Calculated properties

| compound | space group | system | theory | distance from the Na atom to its nearest neighbour, O (charge -1) [Å] | displacement of the Na atom from the lattice site (charge -1) [Å] |
|---|---|---|---|---|---|
| rhombohedral BaTiO3 | R3m | Na on Ba's site | HSE | 2.56 | 0.25 |